Computed values

Compound & Space group & System & Method & Remark & net spin moment [Bohr magnetons per atom] & measured \\
\hline
GdRe$_{4}$Si$_{6}$ & I$\bar{4}$2m & - & PBE+U & - & 0.00 & - \\
Fe$_{2}$Zn$_{2}$C & Cmcm & - & GGA-PBE & - & 0.32 & - \\
ErAl2Ge2 & P-3m1 & - & GGA-PBE & - & 0.46 & - \\
FeMnPdNi & Pmmm & - & GGA-PBE & - & 1.88 & - \\
Pb$_{2}$FeNbO$_{6}$ & P4/mmm & in the Ba$_{2}$FeNbO$_{6}$ lattice & GGA-PBE & - & 0.41 & - \\
La$_{2}$MnFeO$_{6}$ & R$\bar{3}$ & - & rSCAN & not the ground state & 0.10 & - \\
MgCoO$_{2}$ & Pmmm & under biaxial strain of +2% in the (100) plane & DFT-LDA & - & 0.00 & - \\
Co$_{2}$Si & Pnma & magnetic ordering: ferromagnetic & DFT-LDA & - & 0.23 & - \\
Mn$_{5}$Co$_{4}$Pt & P4/mmm & - & GGA-PBEsol & - & 2.09 & - \\
Ag$_{4}$VF$_{7}$ & Cm & - & PBE+U & - & 0.17 & - \\
Li3Mn2Ni2O8 & P-1 & - & PBE+U & - & 0.60 & - \\
MnFeNi$_{2}$ & C2/m & - & GGA-PBEsol & not the ground state & 1.35 & - \\
B2 MnZn & Pm-3m & +1.6% biaxial strain in the (001) plane & GGA-PBE & - & 0.00 & - \\
Fe6Ga2C & P4/mmm & - & DFT-LDA & - & 1.12 & - \\
double perovskite Ca$_{2}$FeOsO$_{6}$ & - & - & r²SCAN & - & 0.20 & - \\
corundum V$_{2}$O$_{3}$ & R$\bar{3}$c & - & GGA-PBE & - & 0.44 & - \\
AuMn & Pm$\bar{3}$m & - & GGA-PBE & not the ground state & 2.02 & - \\
Co$_{2}$NiAl & I4/mmm & shear strain of +1.5% between the [100] and [001] directions & GGA-PBEsol & - & 0.69 & - \\
WCrS$_{6}$ & P4/mmm & - & GGA-PBE & doubtful & 0.17 & - \\
CrBr$_{2}$ & P$\bar{1}$ & - & TASK & - & 0.00 & - \\
Zr2FeSe2S2 & Cm & - & GGA-PBEsol & - & 0.29 & - \\
Na$_{2}$VAlO$_{4}$ & C2/m & antiferromagnetic order between adjacent (010) planes & GGA-PBE & - & 0.00 & - \\
MoCo$_{2}$ & Fd$\bar{3}$m & - & WC & - & 0.33 & - \\
MnCo & Amm2 & - & DFT-LDA & - & 0.00 & - \\
Cu$_{4}$MnFe$_{3}$O$_{8}$ & R$\bar{3}$m & - & PBE+U & - & 0.06 & - \\
Sr2TiRuO6 & I4/m & -3.6% biaxial strain in the (100) plane & optB88-vdW & - & 0.15 & - \\
FeLa2BiO6 & R-3 & +1.6% uniaxial strain along [1-100] & GGA-PBE & - & 0.50 & - \\
CrHf$_{4}$NbN$_{6}$ & P$\bar{3}$m1 & - & DFT-LDA & - & 0.14 & - \\
CoFe$_{2}$O$_{4}$ & Fd$\bar{3}$m & under biaxial strain of +1.5% in the (001) plane & PBE+U & - & 1.86 & unstrained CoFe2O4 (inverse spinel, Fd-3m): saturation moment per atom = 0.529 μB (extrapolated to 0 K) \\
Co$_{6}$InO$_{8}$ & I4/mmm & - & PBE+U & - & 0.00 & - \\
Sr$_{2}$SbCoO$_{5}$ & Ima2 & - & r²SCAN & - & 0.00 & - \\
WReS$_{3}$Se & P3m1 & - & r²SCAN & - & 0.14 & - \\